Computed values

Formula & Space group & Case & Functional & Mean atomic volume [Å³/atom] \\
\hline
HfZr$_2$SiC$_4$ & P3m1 & +1.5% isotropic strain within the (11$\bar{2}$0) plane & GGA-PBEsol & 14.8 \\
Sr$_3$W$_2$O$_9$ & R$\bar{3}$m & - & r²SCAN+D3(BJ)-ATM & 12.7 \\